Calculated properties

Crystal, Symmetry, Theory, Remark, Result, measured
K2LaTh5O11N(01-11) surface, "P-3m1, trigonal", "HSE06, as a correction to r2SCAN", a learned potential puts a cut that couldn't be used 0.15 J/m² lower, ionization energy of the lowest-energy surface (HSE06) 4.62 eV; electron affinity χ calculated with HSE06 0.61 eV, -
Cd2Al2Te5(30-2) surface, "C2, monoclinic", r2SCAN+rVV10, -, γ_surf 0.46 J/m², -
LiNiAu6(101) surface, "Pmmm, orthorhombic", DFT-r2SCAN, "on the first side of (101), next to Au and Ni", r2SCAN activation energy for dissociation of adsorbed H2 0.30 eV; final-state energy for H2 dissociation onto adjacent sites (r2SCAN) -0.28 eV; r2SCAN saddle-point energy for H2 dissociation -0.04 eV, -
Cs6ZrTeF8, "Fm-3m, cubic", r2SCAN+rVV10, -, bulk modulus K 24 GPa, -
Cs3PbLa4Ta5O21, "P1, triclinic", DFT-r2SCAN, -, mass density 6.54 g cm⁻³; decomposition energy (negative if stable) 51 meV/atom; cohesive energy 6.62 eV per atom, -
Cs2La6Te9, P63/mcm, r2SCAN+rVV10, -, total magnetic moment per atom 0.00 μB per atom, -
InF, "Cmcm, orthorhombic", optB86b-vdW, -, cell volume per atom 21.3 Å³ per atom, -
antifluorite Mg2Sn, -, DFT-r2SCAN, -, bulk modulus K 46 GPa, bulk modulus 41.3 GPa (Voigt average from measured stiffnesses)